Computed values

1. CsKSnSeS2 in C2/m, No. 12: r2SCAN+rVV10 44 component of the elastic stiffness tensor in Voigt notation 0.9 GPa, 55 component of the elastic stiffness tensor in Voigt notation 15.0 GPa, 66 component of the elastic stiffness tensor in Voigt notation 4.3 GPa, 15 component of the elastic stiffness tensor in Voigt notation 7.2 GPa, 25 component of the elastic stiffness tensor in Voigt notation -0.1 GPa, 35 component of the elastic stiffness tensor in Voigt notation -3.5 GPa
2. Y2RuGaC in P4/mmm, No. 123: r2SCAN calculated energy gap 0.0 eV
3. SnSb3Se6 in P2_1/m, No. 11: r2SCAN+rVV10 plasma energy ħω_p 1.37 eV, r.m.s. Fermi speed 2.65 ×10⁵ m/s, λ × ρ0 75.0 ×10⁻¹⁶ Ω m², minimum plasma frequency 0.80 eV, largest principal plasma frequency 1.81 eV, electrical resistivity times electron mean free path (ρ·λ) for transport along the best axis 46.4 ×10⁻¹⁶ Ω m²
4. ordered SrIn0.25Ga0.75 in Pmm2, No. 25: r2SCAN DOS at EF 0.72 per eV per atom